First-principles data

LDA run on InGa2 in I4/mmm, tetragonal, on the lattice of InSn2 finished: density of electronic states g(E) within roughly 0.2 eV on either side of the Fermi level = 0.500 states/eV per atom, average band velocity magnitude at E_F = 9.162 10⁵ m/s
HSE06 run on V2Re7 in P-3m1, trigonal, -2.4% biaxial strain in the (0001) plane finished: theoretical E_gap = 0.00 eV